First-principles data

- the reaction HCN* → CN* + H* on Si-terminated Mo3Si(110): RPBE//rev-vdW-DF2 (remark: not checked against measurements) reaction energy (each species adsorbed separately) 0.63 eV
- clean (110) surface of tungsten, reaction Hf(OiPr)4 → C12H27HfO4* + H* (by C-H scission; Hf(OiPr)4 = tetraisopropoxohafnium) at a full inhibitor layer of aniline (bound by aniline → C6H6N* + ½ H2; 2.0 per nm²), supercell area of 1.48 nm²: r2SCAN+rVV10 (remark: not checked against measurements; no path to this product was searched) reaction energy (from the separated reactants to the adsorbed products) -2.18 eV
- the reaction SiCl3I* → SiCl2I* + Cl* on Si-terminated TaSi2(10-12): r2SCAN+rVV10//rev-vdW-DF2 (remark: not checked against measurements) reaction energy (each species adsorbed separately) -1.31 eV
- Si₂H₆(ads) → SiH₃SiH₂(ads) + H(ads) on CoSi(100) with mixed Co/Si termination: optB88-vdW//rev-vdW-DF2 (remark: not checked against measurements) reaction energy (each species adsorbed separately) -0.39 eV
- amorphous HfO₂ with 6.7 OH/nm², reaction O-H* + HfCp2Cl2 → O-Hf(C5H5)Cl2* + CpH (HfCp2Cl2 = dichlorobis(cyclopentadienyl)hafnium) at a full inhibitor layer of bis(dimethylamino)dimethylsilane (bound by SiMe2(NMe2)2 + H* → SiC4H12N* + C2H7N; 1.7 per nm²), supercell area of 1.19 nm²: optB88-vdW//r2SCAN+rVV10 (remark: not checked against measurements; includes a rearrangement of the surface; one patch of a glass that a learned potential made) reaction energy (from the separated reactants to the adsorbed products) -0.97 eV, reaction energy (from the separated reactants to the separated products) -0.30 eV
- clean (111) surface of platinum, reaction HfCl4 → HfCl3* + Cl* at a full inhibitor layer of (dimethylamino)trimethylsilane (bound by SiMe3(NMe2) → SiC5H14N* + ½ H2; 1.8 per nm²), supercell area of 1.67 nm²: rev-vdW-DF2//r2SCAN+rVV10 (remark: not checked against measurements; the inhibitors move aside, over an unknown barrier) reaction energy (from the separated reactants to the adsorbed products) -0.82 eV
- SiF₃N(CH₃)₂_ads → SiF₂N(CH₃)₂_ads + F_ads on silicon-terminated tetragonal WSi₂(112): r2SCAN+rVV10//rev-vdW-DF2 (remark: not checked against measurements) reaction energy (each species adsorbed separately) -1.28 eV
- CH₃OH(ads) → CH₂OH(ads) + H(ads) on RhAl(110) with mixed Al/Rh termination: optB88-vdW//rev-vdW-DF2 (remark: not checked against measurements) reaction energy (each species adsorbed separately) 0.12 eV
- the reaction Al(CH3CH(CH2)CH3)3* + Ta(CH3)3Cl2* → Al(CH3CH(CH2)CH3)3Cl* + Ta(CH3)3Cl* on Al-terminated Al3Ta(110): optB88-vdW//rev-vdW-DF2 (remark: this method puts whole depositions too far uphill; an adsorbed state has a lower form, perhaps behind a barrier) reaction energy (each species adsorbed separately) -1.93 eV
- BHF₂* → BHF* + F* on Mo(321): optB88-vdW//rev-vdW-DF2 (remark: not checked against measurements) reaction energy (each species adsorbed separately) -0.90 eV
- surface step SiH₃OC(CF₃)(CHC(CF₃)(O))* → SiH₂OC(CF₃)(CHC(CF₃)(O))* + H* on the Cu(111) surface: RPBE//rev-vdW-DF2 (remark: not checked against measurements) reaction energy (each species adsorbed separately) -1.15 eV
- the reaction cyclo[CCCH2CH2CHCHCH2CH2]* + O* → cyclo[CCCH2CH2CHCHCH2CH]* + OH* on Ru(0001): optB88-vdW//rev-vdW-DF2 (remark: not checked against measurements) reaction energy (each species adsorbed separately) 0.49 eV